Calculated properties

crystal	system	functional	remark	Bader atomic charge of Al [e]	outward displacement of the Al atom [Å]	shortest surface bond of the Al atom [Å]	CN of Al to the surface (remaining bonds, excluding ligands)
a-AlF3	top Al atom (originally bonded to 5 F) carrying 1 I (the surface has 1 F fewer), 1.39 nm² supercell	r2SCAN+rVV10	one site of one small amorphous model	2.56	0.03	1.80	4